First-principles data

1. SnGeSe₄ (P-3m1), 1 + 1 superlattice: DFT-LDA density of states within about 0.4 eV of the Fermi level 0.258 states/eV per atom
2. ZnFeSb₂ (P-3m1): r²SCAN density of states within about 0.4 eV of the Fermi level 0.576 states/eV per atom, spin polarisation near the Fermi level -60.18 %, largest spin moment on one atom 1.714 μB
3. Ni₂Pd₂SeSTe₂ (P3m1), 1 + 1 superlattice: GGA-PBE density of states within about 0.4 eV of the Fermi level 0.611 states/eV per atom
4. TiZrN₂ (P-6m2), 1 + 1 superlattice: RPBE density of states within about 0.4 eV of the Fermi level 0.321 states/eV per atom
5. TiHfGe₂ (Amm2): rev-vdW-DF2 density of states within about 0.4 eV of the Fermi level 0.527 states/eV per atom
6. Ni₂PtPdCo₂Fe₂ (Pmmm), 2 + 2 superlattice: PW91 density of states within about 0.4 eV of the Fermi level 0.793 states/eV per atom, spin polarisation near the Fermi level -46.75 %, largest spin moment on one atom 2.893 μB
7. NbZrC₂ (P4/mmm): TPSS density of states within about 0.4 eV of the Fermi level 0.312 states/eV per atom
8. InAl₂As₂Bi (P3m1): LAK density of states within about 0.4 eV of the Fermi level 0.125 states/eV per atom
9. TaNb5C3N3 (P31m), 1 + 1 superlattice: GGA-PBEsol density of states within about 0.4 eV of the Fermi level 0.396 states/eV per atom
10. PtTiSi₂ (Pmn2₁): GGA-PBEsol density of states within about 0.4 eV of the Fermi level 0.404 states/eV per atom
11. Al2MnNi (P4/mmm): GGA-PBE density of states within about 0.4 eV of the Fermi level 0.485 states/eV per atom, spin polarisation near the Fermi level -19.31 %, largest spin moment on one atom 2.207 μB
12. Mo₆SiGe (F4₁32), 2 + 2 superlattice: DFT-LDA density of states within about 0.4 eV of the Fermi level 0.445 states/eV per atom